Simulation summary

According to r2SCAN with half a core hole, an O atom (of a hydroxyl; neighbours Zn at 2.00 Å (which has 5 O), Zn at 2.07 Å (4 O), In at 2.16 Å (6 O); H at 0.994 Å; 0.99 Å from the defect) at interstitial H (charge +1; as a hydroxyl; nearest metals Zn at 2.3 Å, Zn at 2.4 Å, Zn at 2.5 Å, In at 2.5 Å and In at 2.7 Å) in glassy InGaZnO4 (remark: such values missed their lab check; a learned potential made the glass) has a shift of the onset of the O K-edge absorption (relative to the same atom without the defect) of 2.34 eV and a shift of the centroid of the O K-edge absorption (relative to the same atom without the defect) of 1.58 eV.